First-principles data

formula, space group, case, functional, remark, result
Mo4NiCuAl10, "Pmmm, no. 47", "neutral missing aluminum atom (next to 8 Al and 4 Mo), periodic cell with 32 atoms", r2SCAN+rVV10, -, D(E) averaged from about 0.4 eV below to about 0.4 eV above EF 0.488 states/eV per atom; near-EF spin polarization -38.40 %; total spin moment ms of the cell 3.565 Bohr magnetons; maximum local spin moment 0.886 Bohr magnetons
potassium trifluorostannate(II), "R-3, no. 148", "oxygen atom occupying a fluorine lattice site, with 16.7% oxygen", DD-r2SCANH, doubtful, theoretical largest eigenvalue gap in the neighborhood of the Fermi level 4.046 eV
Ba3MnSn2O9, "P-3m1, no. 164", -, WC, -, theoretical largest eigenvalue gap in the neighborhood of the Fermi level 0.618 eV; theoretical E_LUMO − E_HOMO 0.618 eV
LiAl5O8, "P4_332, no. 212", "neutral missing oxygen atom (next to 3 Al and 1 Li), periodic cell with 56 atoms", HSE06, -, theoretical largest eigenvalue gap in the neighborhood of the Fermi level 4.917 eV; theoretical E_LUMO − E_HOMO 4.917 eV
In2MnZnF6, "Fm-3m, no. 225", "antimony atom occupying a manganese lattice site, 1/4 substitution", r²SCAN, -, "lattice parameter a 8.445 Å; ⟨dNN⟩ (dopant site, 6-fold coordination) 2.229 Å; per-atom volume change ΔV/V0 3.601 %"
Mn2RuSn, "F-43m, no. 216", -, r²SCAN, -, net magnetic moment μ 1.9 Bohr magnetons per atom
indium arsenide (001), "P4_2/mnm, no. 136", slab thickness = 10.8 Å, HSE06, -, mean nearest-neighbour distance 2.606 Å; slab thickness between the outermost nuclei 9.083 Å; shortest interatomic distance 2.576 Å
La2Ir2Al3, "C2/m, no. 12", -, HSE06, -, D(E) averaged from about 0.4 eV below to about 0.4 eV above EF 0.456 states/eV per atom; polycrystalline shear modulus in the Voigt-Reuss-Hill approximation 43.09 GPa; E_Hill 113.7 GPa; Poisson's ratio (Voigt–Reuss–Hill average) 0.320; longitudinal wave velocity of the polycrystalline aggregate 4.378 km s⁻¹; isotropic aggregate VS 2.255 km s⁻¹
SrPt4ZnSb, "P-1, no. 2", -, SOGGA, -, D(E) averaged from about 0.4 eV below to about 0.4 eV above EF 0.334 states/eV per atom
IrPTe (001), "Pbca, no. 61", slab thickness = 12.2 Å, rev-vdW-DF2, -, ionization potential (IP) 5.2 eV
ordered PtCoSi0.5Ge0.5, "P4mm, no. 99", "gallium atom occupying a silicon lattice site, 1/4 substitution", MACE-MPA-0 (machine-learned potential), -, ΔE_sub 0.8 eV
Ag5Cu (010), "Amm2, no. 38", slab thickness = 8.4 Å, r²SCAN, -, E_surf 1.1 J m⁻²